Simulation summary

We ran HSE06 on an O vacancy with added H and F near the interface of amorphous Al2O3 on amorphous SiO2 (0.6 Å into the amorphous Al2O3 from interface 1) (remark: one site in one model; includes a wider rearrangement of the stack; not checked against measurements) and found that its passivation reaction energy (negative if exothermic) exchanging atoms with H2 molecules and F2 molecules, Fermi level at mid-gap of amorphous Al2O3 is -5.38 eV and its defect passivation reaction energy with HF, exothermic negative, EF at midgap of amorphous Al2O3 is -2.47 eV.
When an O vacancy with added H and F near the interface of amorphous HfO2 on amorphous InGaZnO4 (5.7 Å into the amorphous HfO2 from interface 1) is calculated with r²SCAN (remark: one site in one model; a lower structure may be missing; not checked against measurements), the passivation reaction energy (negative if exothermic) exchanging atoms with H2 molecules and F2 molecules, Fermi level at mid-gap of amorphous InGaZnO4 is -4.79 eV and the defect passivation reaction energy with HF, exothermic negative, EF at midgap of amorphous InGaZnO4 is -1.97 eV.